1. gas-phase reaction Hf(NMe2)3(hmds) → Hf(NMe2)3 + hmds, hmds: bis(trimethylsilyl)amido: PBE0-D3(BJ) (remark: not checked against measurements) bond dissociation enthalpy at 298 K 470.4 kJ/mol, reaction entropy at 298 K and 1 bar 230 J/(mol K)
2. gas-phase reaction Rh(acac)(chd) → Rh(chd) + acac, acac: acetylacetonato, chd: 1,3-cyclohexadiene: ωB97M(2)//PBE0-D3(BJ) (remark: not checked against measurements; a structure keeps a stray imaginary mode) bond dissociation enthalpy at 298 K 467.4 kJ/mol
3. gas-phase reaction FeF3 → FeF2 + F: ωB97M(2)//PBE0-D3(BJ) bond dissociation enthalpy at 298 K 328.7 kJ/mol
4. gas-phase reaction Zr(iBu)(OMe)3 → Zr(OMe)3 + iBu: PBE0-D3(BJ) (remark: not checked against measurements) bond dissociation enthalpy at 298 K 271.1 kJ/mol, reaction entropy at 298 K and 1 bar 194 J/(mol K)
5. gas-phase reaction SiF4(CO) → SiF4 + CO: ωB97M(2)//PBE0-D3(BJ) (remark: not checked against measurements; a ligand is only loosely held) bond dissociation enthalpy at 298 K 2.8 kJ/mol
6. gas-phase reaction GeMe3(tBu) → GeMe3 + tBu: PBE0-D3(BJ) bond dissociation enthalpy at 298 K 282.5 kJ/mol, reaction entropy at 298 K and 1 bar 206 J/(mol K)
7. gas-phase reaction TaF4(NH2) → TaF4 + NH2: ωB97M(2)//PBE0-D3(BJ) (remark: not checked against measurements) bond dissociation enthalpy at 298 K 414.2 kJ/mol
8. gas-phase reaction Rh(allyl)(C2H4)2 → Rh(C2H4)2 + allyl: PBE0-D3(BJ) (remark: not checked against measurements) bond dissociation enthalpy at 298 K 249.0 kJ/mol, reaction entropy at 298 K and 1 bar 189 J/(mol K)
9. gas-phase reaction AlCl2Br → AlClBr + Cl: CCSD(T)//PBE0-D3(BJ) (remark: not checked against measurements) bond dissociation enthalpy at 298 K 476.3 kJ/mol
10. the gas-phase reaction NiCl2(NCMe) → NiCl2 + MeCN, NCMe: acetonitrile: CCSD(T)//PBE0-D3(BJ) (remark: the program warned about an electronic state) bond dissociation enthalpy at 298 K 105.9 kJ/mol
11. gas-phase reaction SiCl4(C2H4) → SiCl4 + C2H4: CCSD(T)//PBE0-D3(BJ) (remark: not checked against measurements; a ligand is only loosely held) bond dissociation enthalpy at 298 K 3.6 kJ/mol
12. the gas-phase reaction Zr(SiCl3)(NMe2)3 → Zr(NMe2)3 + SiCl3: PBE0-D3(BJ) (remark: not checked against measurements) bond dissociation enthalpy at 298 K 316.1 kJ/mol, reaction entropy at 298 K and 1 bar 190 J/(mol K)
13. gas-phase reaction RhCp(CO)2 → RhCp(CO) + CO: ωB97M(2)//PBE0-D3(BJ) (remark: not checked against measurements; a ground state's spin is unsure) bond dissociation enthalpy at 298 K 235.4 kJ/mol
14. the gas-phase reaction RuCp(allyl)(CO) → RuCp(CO) + allyl: ωB97M-V//PBE0-D3(BJ) (remark: not checked against measurements; unsure, as CCSD(T) disagrees) bond dissociation enthalpy at 298 K 352.6 kJ/mol, Gibbs energy of reaction at 298 K and 1 bar 290 kJ/mol, Gibbs energy of reaction at 500 K and 1 bar 248 kJ/mol, Gibbs energy of reaction at 700 K and 1 bar 206 kJ/mol
15. gas-phase reaction ZnMeEt → ZnEt + Me: PBE0-D3(BJ) (remark: the same calculation in ωB97M-V missed its lab check) bond dissociation enthalpy at 298 K 291.1 kJ/mol, reaction entropy at 298 K and 1 bar 146 J/(mol K)
16. gas-phase reaction Ga(SiH3)Cl2 → GaCl2 + SiH3: ωB97M(2)//PBE0-D3(BJ) (remark: not checked against measurements) bond dissociation enthalpy at 298 K 290.4 kJ/mol